DFT results

Formula  Space group  Theory  Remark  Result
trigonal Ag<sub>2</sub>KRbTe<sub>2</sub>  P-3m1  PBEsol  -  C13 10.95 GPa; C33 25.04 GPa; C44 11.68 GPa; Poisson's ratio (Hill) 0.256; polycrystalline P-wave velocity 3.060 km s⁻¹; transverse acoustic velocity v<sub>T</sub> in polycrystalline form 1.753 km s⁻¹
rhombohedral YLiPo<sub>2</sub>  R-3m  PBEsol  -  C13 20.03 GPa; C33 52.10 GPa; C44 18.02 GPa; Poisson's ratio (Hill) 0.253; polycrystalline P-wave velocity 2.882 km s⁻¹; transverse acoustic velocity v<sub>T</sub> in polycrystalline form 1.657 km s⁻¹
tetragonal PdTa  P4/mmm  WC  -  C13 167.4 GPa; C33 366.9 GPa; C44 124.8 GPa; Poisson's ratio (Hill) 0.347; polycrystalline P-wave velocity 4.715 km s⁻¹; transverse acoustic velocity v<sub>T</sub> in polycrystalline form 2.280 km s⁻¹
AlCr<sub>2</sub>Ti<sub>2</sub>C<sub>3</sub> MAX phase  -  PBEsol  -  C13 102.0 GPa; C33 326.8 GPa; C44 141.2 GPa; largest on-site spin moment 0.791 μ_B; Poisson's ratio (Hill) 0.190
rhombohedral CuCo<sub>4</sub>  R-3m  r2SCAN  -  C13 99.93 GPa; C33 371.4 GPa; C44 76.27 GPa; largest on-site spin moment 1.903 μ_B; Poisson's ratio (Hill) 0.297; polycrystalline P-wave velocity 5.993 km s⁻¹
trigonal Al<sub>4</sub>Fe<sub>3</sub>Mn<sub>2</sub>  P-3m1  PBEsol  -  C13 58.20 GPa; C33 383.8 GPa; C44 56.48 GPa; largest on-site spin moment 1.721 μ_B; Poisson's ratio (Hill) 0.308; polycrystalline P-wave velocity 6.522 km s⁻¹
tetragonal MnCuSrGe<sub>2</sub>  I-4m2  PBEsol  -  C13 53.74 GPa; C33 119.2 GPa; C44 55.26 GPa; largest on-site spin moment 3.179 μ_B; Poisson's ratio (Hill) 0.240; polycrystalline P-wave velocity 4.664 km s⁻¹
rhombohedral Zn<sub>4</sub>BeS<sub>5</sub>  R3m  PBEsol  -  C13 48.10 GPa; C33 158.2 GPa; C44 33.22 GPa; Poisson's ratio (Hill) 0.301; polycrystalline P-wave velocity 5.789 km s⁻¹; transverse acoustic velocity v<sub>T</sub> in polycrystalline form 3.089 km s⁻¹
trigonal Cu<sub>5</sub>Co<sub>6</sub>Ru<sub>3</sub>  P3m1  PBEsol  doubtful  C13 131.6 GPa; C33 375.4 GPa; C44 73.48 GPa; largest on-site spin moment 1.635 μ_B; Poisson's ratio (Hill) 0.322
tetragonal Au<sub>8</sub>V  I4/mmm  PBEsol  not the ground state  C13 165.4 GPa; C33 181.9 GPa; C44 39.12 GPa; largest on-site spin moment 2.343 μ_B; Poisson's ratio (Hill) 0.440; polycrystalline P-wave velocity 3.324 km s⁻¹
RaCoO6At  P312  PBEsol  -  C13 54.48 GPa; C33 120.6 GPa; C44 33.72 GPa; Poisson's ratio (Hill) 0.321; polycrystalline P-wave velocity 4.533 km s⁻¹; transverse acoustic velocity v<sub>T</sub> in polycrystalline form 2.330 km s⁻¹
tetragonal Ni<sub>4</sub>Pt<sub>7</sub>CoFe<sub>2</sub>  P4mm  r2SCAN  -  C13 179.2 GPa; C33 308.6 GPa; C44 122.4 GPa; largest on-site spin moment 3.278 μ_B; Poisson's ratio (Hill) 0.311
tetragonal AgFeSc<sub>2</sub>  P4/mmm  LDA  -  C13 89.17 GPa; C33 140.5 GPa; C44 42.53 GPa; Poisson's ratio (Hill) 0.334; polycrystalline P-wave velocity 5.123 km s⁻¹; transverse acoustic velocity v<sub>T</sub> in polycrystalline form 2.560 km s⁻¹
rhombohedral PtBa<sub>2</sub>  R-3m  PBEsol  -  C13 8.91 GPa; C33 14.64 GPa; C44 4.56 GPa; Poisson's ratio (Hill) 0.296; polycrystalline P-wave velocity 1.999 km s⁻¹; transverse acoustic velocity v<sub>T</sub> in polycrystalline form 1.076 km s⁻¹
Cs2HgSnTe4  I-42m  PBEsol  -  C13 7.64 GPa; C33 41.62 GPa; C44 5.56 GPa; Poisson's ratio (Hill) 0.300; polycrystalline P-wave velocity 2.096 km s⁻¹; transverse acoustic velocity v<sub>T</sub> in polycrystalline form 1.120 km s⁻¹
rhombohedral Ge<sub>4</sub>S<sub>2</sub>SeTe  R3m  PBEsol  -  C13 29.97 GPa; C33 56.94 GPa; C44 37.46 GPa; Poisson's ratio (Hill) 0.243; polycrystalline P-wave velocity 4.083 km s⁻¹; transverse acoustic velocity v<sub>T</sub> in polycrystalline form 2.379 km s⁻¹